Simulation summary

## PbK<sub>2</sub>TeCl<sub>2</sub> (space group I4/mmm)
r2SCAN+rVV10 results
density: 4.12 g/cm³
cohesive energy: 3.27 eV/atom

## Mn<sub>2</sub>NSe (space group Cmcm), double counting: fixed, bands: r2scan, kelvin: 600, wavelength: 5000
r2SCAN+DMFT at 600 K with no U on the anions and a fixed double counting results
paramagnet's gap in DMFT's optics: 0.0 eV
reflectance at 5000 nm by DMFT: 69 %
absorption coefficient at 5000 nm by DMFT: 14.3 per μm
weight of the conductivity under 0.5 eV by DMFT, as a share of the bands': 49 %
solar absorptance of a flat surface by DMFT: 57 %
daylight transmittance of a metal's 10 nm film by DMFT: 42 %

## CaB<sub>2</sub>O<sub>4</sub> (space group P6<sub>3</sub>)
DFT (r2SCAN) results
formation energy: -2.9 eV/atom
lab value: CaB2O4 (Pbcn): formation enthalpy = -2031 kJ/mol (298 K)

## CuAg<sub>3</sub>Si<sub>2</sub>Te<sub>6</sub> (-213) surface (space group P1)
r2SCAN+rVV10 results
surface energy: 0.4 J/m2